Task: estimate the HSE06 result for an N vacancy near the interface of Si3N4 on Si(001) (2.1 Å into the amorphous Si3N4 from interface 1, at a site bonded to 3 Si) (remark: one site in one model; one charge is only metastable; this method missed its lab check; includes rebonding).
Answer: mass-weighted distortion ΔQ (0/-1) 9.3 amu^½ Å